Simulation summary

Task: estimate the PBE0-D3(BJ) result for gaseous YCl2(NHMe).
Answer: Y-Cl internuclear separation (center-ligand) 2.464 Å, Y-N internuclear separation (center-ligand) 2.091 Å, IAO net atomic charge on the central yttrium atom 1.30 e and Q_Bader of the central Y 2.13 e

Task: estimate the PBE0-D3(BJ) result for gaseous YCl2(NHtBu).
Answer: Y-Cl internuclear separation (center-ligand) 2.462 Å, Y-N internuclear separation (center-ligand) 2.097 Å, IAO net atomic charge on the central yttrium atom 1.29 e and Q_Bader of the central Y 2.13 e

Task: estimate the ωB97X-D3(BJ) result for gaseous YCl3(NH3) (name: amminetrichloroyttrium).
Answer: central atom–ligand distance d(Y–Cl) 2.460 Å, yttrium–nitrogen distance 2.422 Å, minimum bond angle θ(Cl–Y–Cl) 119 degrees, maximum Cl-Y-Cl angle 120 degrees and Cl-Y-N bond angle 95 degrees

Q: What does ωB97X-D3(BJ) give for the transition state of the gas-phase silylation YCl3 + Si2H6 → Y(SiH3)Cl2 + SiH3Cl (singlet path)?
A: The length of the Y-Cl bond being cleaved is 2.63 Å, the Mayer bond order (MBO) of the Y–Cl bond being broken is 0.47, the breaking Si-Si bond distance is 2.72 Å, the breaking Si···Si Mayer bond order is 0.51, the d(Y–Si) of the forming bond is 2.75 Å and the Mayer bond order of the incipient Y···Si bond is 0.55.

Task: estimate the PBE0-D3(BJ) result for gaseous YCl2(NiPr2).
Answer: Y-Cl internuclear separation (center-ligand) 2.479 Å, Y-N internuclear separation (center-ligand) 2.109 Å, IAO net atomic charge on the central yttrium atom 1.26 e and Q_Bader of the central Y 2.12 e

Q: What does ωB97X-D3(BJ) give for gaseous YCl2(OEt)⁺ (doublet, cation of: dichloro(ethoxo)yttrium)?
A: The central atom–ligand distance d(Y–Cl) is 2.376 Å, the yttrium–oxygen distance is 2.246 Å, the ∠Cl–Y–Cl is 117 degrees and the Cl-Y-O bond angle is 101 degrees.

Q: What does ωB97X-D3(BJ) give for gaseous YCl2(OEt)⁻ (doublet, anion of: dichloro(ethoxo)yttrium)?
A: The central atom–ligand distance d(Y–Cl) is 2.531 Å, the yttrium–oxygen distance is 2.024 Å, the ∠Cl–Y–Cl is 113 degrees, the minimum bond angle θ(Cl–Y–O) is 110 degrees and the largest chlorine–yttrium–oxygen bond angle is 112 degrees.

Q: What does ωB97X-D3(BJ) give for gaseous YCl2(OEt) (name: dichloro(ethoxo)yttrium)?
A: The central atom–ligand distance d(Y–Cl) is 2.466 Å, the yttrium–oxygen distance is 1.979 Å, the ∠Cl–Y–Cl is 124 degrees and the Cl-Y-O bond angle is 118 degrees.